First-principles data

1. Rh(100) surface with adsorbed 1,3-cyclohexadiene, 1.82 nm² cell, chd: 1,3-cyclohexadiene: r²SCAN+rVV10//rev-vdW-DF2 (remark: not checked against measurements; at best metastable in rev-vdW-DF2) adsorption energy per adsorbate averaged over the adlayer, 1.1 per square nanometre, negative if bound -3.11 eV
2. adlayer of COD on Ir(100), 1.19 nm² cell, cod: 1,5-cyclooctadiene: r²SCAN+rVV10//rev-vdW-DF2 (remark: not checked against measurements) adsorption energy per adsorbate averaged over the adlayer, 0.8 per square nanometre, negative if bound -3.30 eV, adsorption energy per adsorbate averaged over the adlayer, 1.7 per square nanometre, negative if bound -3.25 eV, adsorption energy per adsorbate averaged over the adlayer, 3.4 per square nanometre, negative if bound -2.43 eV